Computed values

monoclinic Ge₂O₈SiSn (P2/m)
functional: rigid-ion Morse (force field)
remark: doubtful: the cell and its end members may not have kept one structure
energy of mixing from Ge3SiO8 and Sn3SiO8 in the P2/m structure: 25.44 meV/atom